First-principles data

r2SCAN predicts that the (100) surface plane of rutile magnesium fluoride (13.9 Å film) has an ionization energy of 9.98 eV.
HSE06 gives the (010) surface plane of Ga1 In1 N5 Sc3 (Imm2) (4.5 Å film) an ionization energy of 4.55 eV.
PBEsol gives the (11-20) surface plane of La2 Ni1 O6 Ti1 (R-3) (8.3 Å film) (remark: not the ground state) an ionization energy of 4.69 eV.
LDA gives the (001) surface plane of Cu4 S4 Zr1 (I-42m) (16.0 Å film) an ionization energy of 5.93 eV.